Calculated properties

[r2SCAN meta-GGA] monoclinic ZrO2 (space group P21/c), Ca on Zr's site next to interstitial H, charge -1 (remark: such values missed their lab check): O 1s XPS binding energy shift from the pristine host (initial-state approximation, one atom 1.4 Å away from the defect center) = 0.60 eV, O 1s XPS binding energy shift from the pristine host (initial-state approximation, one atom 1.7 Å away from the defect center) = -0.48 eV, O 1s XPS binding energy shift from the pristine host (initial-state approximation, one atom 2.4 Å away from the defect center) = -0.54 eV, O 1s XPS binding energy shift from the pristine host (initial-state approximation, one atom 2.6 Å away from the defect center) = -0.44 eV, O 1s XPS binding energy shift from the pristine host (initial-state approximation, one atom 2.7 Å away from the defect center) = -0.54 eV, O 1s XPS binding energy shift from the pristine host (initial-state approximation, one atom 3.1 Å away from the defect center) = -0.61 eV
[r2SCAN meta-GGA] hexagonal La2O3, substitutional copper on the lanthanum site, charge state -2 (remark: such values missed their lab check): O 1s XPS binding energy shift from the pristine host (initial-state approximation, one atom 4.1 Å away from the defect center) = -0.13 eV, O 1s XPS binding energy shift from the pristine host (initial-state approximation, one atom 4.2 Å away from the defect center) = -0.17 eV
[r2SCAN meta-GGA] rutile GeO2, silicon–aluminum defect pair (Si(Ge)–Al(Ge)), charge state -1 (remark: such values missed their lab check): ΔE_B(O 1s) relative to the perfect crystal (initial state, mean of 2 atoms 1.2 Å from the defect centre) = -1.02 eV, ΔE_B(O 1s) relative to the perfect crystal (initial state, mean of 2 atoms 2.3 Å from the defect centre) = -0.41 eV, ΔE_B(O 1s) relative to the perfect crystal (initial state, mean of 2 atoms 2.4 Å from the defect centre) = -0.76 eV, ΔE_B(O 1s) relative to the perfect crystal (initial state, mean of 2 atoms 3.0 Å from the defect centre) = -0.38 eV, ΔE_B(O 1s) relative to the perfect crystal (initial state, mean of 2 atoms 3.1 Å from the defect centre) = -0.93 eV, ΔE_B(O 1s) relative to the perfect crystal (initial state, mean of 2 atoms 3.6 Å from the defect centre) = -0.26 eV
[r2SCAN meta-GGA] monoclinic HfO2, zirconium–tungsten defect pair (Zr(Hf)–W(Hf)), charge state +2 (remark: such values missed their lab check): O 1s XPS binding energy shift from the pristine host (initial-state approximation, one atom 1.2 Å away from the defect center) = 1.77 eV, O 1s XPS binding energy shift from the pristine host (initial-state approximation, one atom 1.3 Å away from the defect center) = 0.89 eV, O 1s XPS binding energy shift from the pristine host (initial-state approximation, one atom 2.5 Å away from the defect center) = 0.39 eV, O 1s XPS binding energy shift from the pristine host (initial-state approximation, one atom 2.6 Å away from the defect center) = 1.19 eV, O 1s XPS binding energy shift from the pristine host (initial-state approximation, one atom 2.7 Å away from the defect center) = 0.38 eV, O 1s XPS binding energy shift from the pristine host (initial-state approximation, one atom 2.8 Å away from the defect center) = 1.13 eV
[r2SCAN meta-GGA] sapphire (Al2O3), vacancy–yttrium defect pair (V(O)–Y(Al)), charge state 0 (remark: such values missed their lab check): O 1s XPS binding energy shift from the pristine host (initial-state approximation, one atom 2.3 Å away from the defect center) = -0.19 eV, O 1s XPS binding energy shift from the pristine host (initial-state approximation, one atom 2.4 Å away from the defect center) = -0.27 eV, ΔE_B(O 1s) relative to the perfect crystal (initial state, mean of 2 atoms 2.5 Å from the defect centre) = -0.30 eV, ΔE_B(O 1s) relative to the perfect crystal (initial state, mean of 3 atoms 2.7 Å from the defect centre) = 0.25 eV, O 1s XPS binding energy shift from the pristine host (initial-state approximation, one atom 2.8 Å away from the defect center) = 0.09 eV, initial-state ΔE_B(O 1s), defective minus perfect crystal, for a single atom 3.1 Å from the defect centre (lower signed value of 2 site types there) = -0.43 eV
[r2SCAN meta-GGA] zircon-type HfSiO4, yttrium–phosphorus defect pair (Y(Hf)–P(Si)), charge state -2 (remark: such values missed their lab check): O 1s XPS binding energy shift from the pristine host (initial-state approximation, one atom 0.5 Å away from the defect center) = -0.46 eV, O 1s XPS binding energy shift from the pristine host (initial-state approximation, one atom 2.2 Å away from the defect center) = 0.11 eV, O 1s XPS binding energy shift from the pristine host (initial-state approximation, one atom 2.4 Å away from the defect center) = -0.15 eV, initial-state ΔE_B(O 1s), defective minus perfect crystal, for a single atom 2.7 Å from the defect centre (lower signed value of 2 site types there) = -2.29 eV, O 1s BE shift vs. defect-free bulk in the initial-state approximation (single atom 2.7 Å from the defect centre, higher-valued of 2 environments at this distance) = -0.82 eV, initial-state ΔE_B(O 1s), defective minus perfect crystal, for a single atom 3.0 Å from the defect centre (lower signed value of 2 site types there) = -0.85 eV